amorphous InGaZnO4 (cooled at 3 K/ps), Ga atom (bonded to 4 O at 1.84 to 1.90 Å), defect-free, quenched sample 5
functional: HSE06 on r2SCAN geometries
remark: such values missed their lab check; a learned potential made the glass
quadrupole coupling C_Q of ⁷¹Ga: 18.4 MHz